Simulation summary

Within r2SCAN, oxygen interstitial (O_i) in a-In-Ga-Zn-O with In:Ga:Zn = 1:2:1 (at a site where it rests at charge 0 as a peroxide ion, with O bonded to Ga at 1.93 Å, Zn at 2.11 Å, and O bonded to Ga at 1.93 Å, In at 2.23 Å) (remark: a learned potential made the glass; not checked against measurements, and a related check on crystals missed; a single hole may be bound too weakly; one site in one model) is found to have an effective U parameter (correlation energy) of 0.00 eV.

ferroelectric t-PbTiO3(001) (P4mm) between (001)-oriented platinum plates with no voltage across them (17 cation planes thick, ending in PbO, fcc Pt strained to fit the film, abrupt single-domain model, with Sr in place of all the outermost cations at its top interface, polarized away from the top interface) was studied in PBEsol on r2SCAN+rVV10 geometries (remark: not checked against measurements), where its E⊥ in the film (normal to the film plane, negative if opposing P) equals -1.8 MV/cm.

Within r2SCAN ΔSCF on r2SCAN+rVV10 geometries, GaAs(110) (clean surface) (remark: its calibration, in a metal, may not carry over) is found to have an interior Ga 2p3/2 BE (depth ≈ 4 Å, vs. E_vac, one-point calibration to experiment) of 1121.82 eV and an interior As 3d5/2 BE (depth ≈ 4 Å, vs. E_vac, one-point calibration to experiment) of 45.70 eV.

A pair made of a H interstitial defect and a P substitutional on N (H_i–P_N) in wurtzite gallium mononitride (space group P63mc) (charge 0, spin 1/2, about Cs symmetry, nucleus: Ga with 3 N at 1.92 to 1.94 Å, 1 H at 2.09 Å and 1 P at 2.24 Å, 2.09 Å from the atom with the most spin) was studied in DD-PBE0 on HSE06 geometries (remark: this charge is never the stable one; the isotropic part lacks core polarization), where its ⁶⁹Ga isotropic hyperfine coupling equals 144 MHz and its anisotropic part (A∥ − a_iso)/2 of the ⁶⁹Ga hyperfine interaction equals 11.5 MHz.

[RhCl5(H2O)]2− in water (octahedral structure, 2S + 1 = 1) was studied in B3LYP-D4/C-PCM with 12 explicit outer waters, where its mean distance from rhodium to the coordinated chlorine atoms equals 2.388 Å, its average Rh–OH₂ bond length equals 2.126 Å, its count of donated hydrogen bonds to outer-sphere water equals 2 and its number of solute–outer water hydrogen bonds with the solute as acceptor equals 9.

Within r2SCAN, chlorine trapped by the aluminum vacancy in copper dialuminide (space group I4/mcm) (chlorine with 4 Al and 2 Cu in its coordination shell) is found to have a net Bader charge of chlorine of -1.06 e and a Bader atomic volume of chlorine of 21.3 Å3.

one Y atom on substrate-free monolayer 1H-MoS2 with a Mo-centred vacancy complex that includes all six S neighbours, three from each face was studied in rev-vdW-DF2 on r2SCAN+rVV10 geometries (remark: not checked against measurements; the empty opening is metastable; leaving the opening costs more), where its barrier to cross the sheet from its landing position equals 0.54 eV.

Within r2SCAN, CrB-type nickel monoboride (remark: not checked against measurements) is found to have a squared Drude plasma frequency (ħω_p)² along a of 18.7 eV², a (ħω_p,b)² of 27.0 eV² and a (ħω_p,c)² of 32.4 eV².

the gas-phase dissociative ionization e⁻ + FeBr2(CO) → FeBr2⁺ + CO + 2 e⁻ was studied in B2GP-PLYP-D3(BJ)//ωB97X-D3(BJ) (remark: not checked against measurements), where its thermochemical threshold at 0 K equals 10.37 eV.

gaseous Sb(SiH3)2 (name: bis(silyl)antimony) was studied in binary-encounter-Bethe (BEB) theory on Hartree-Fock orbitals with an ωB97M-V threshold (remark: not checked against measurements), where its electron-impact ionization rate constant (Maxwellian EEDF, Te = 2 eV) equals 8.3e-16 m³/s, its electron-impact ionization rate constant (Maxwellian EEDF, Te = 3 eV) equals 5.4e-15 m³/s, its electron-impact ionization rate constant (Maxwellian EEDF, Te = 5 eV) equals 2.9e-14 m³/s and its electron-impact ionization rate constant (Maxwellian EEDF, Te = 10 eV) equals 1.2e-13 m³/s.

An In atom (neighbours O at 2.10, 2.14, 2.15, 2.18 and 2.19 Å; nearest metal Ga at 3.01 Å; 2.41 Å from the defect) at an O vacancy (charge +1; the missing O was bonded to 3 In and 1 Ga; nearest metals Ga at 1.8 Å, In at 2.4 Å, In at 2.5 Å, In at 2.6 Å and Zn at 3.0 Å) in amorphous phase of In-Ga-Zn-O with 1:3:2 cation stoichiometry was studied in HSE06 on r2SCAN geometries (remark: not checked against measurements; a learned potential made the glass; this method's Ga and In couplings were 30 to 70% too small in two measured radicals; the isotropic part lacks core polarization; this form is never the stable one in HSE06), where its ¹¹⁵In isotropic hyperfine coupling constant equals 266 MHz, its principal hyperfine parameter Aii of ¹¹⁵In (smallest in magnitude) equals 256 MHz, its middle eigenvalue of the In-115 hyperfine matrix (ordered by magnitude) equals 256 MHz and its A_max(¹¹⁵In) (hyperfine principal value of largest magnitude) equals 286 MHz.

Within HSE06 on r2SCAN geometries, an O atom (bonded to 1 In, 1 Ga and 2 Zn; 3.07 Å from the defect) at an O vacancy (charge 0; the missing O was bonded to 1 In and 2 Ga; nearest metals Ga at 1.5 Å, Ga at 1.6 Å, In at 2.3 Å, Zn at 3.1 Å and Ga at 3.4 Å) in amorphous phase of In-Ga-Zn-O with 1:1:2 cation stoichiometry (remark: such values missed their lab check; a learned potential made the glass) is found to have a C_Q (e²qQ/h) of ¹⁷O of -2.21 MHz.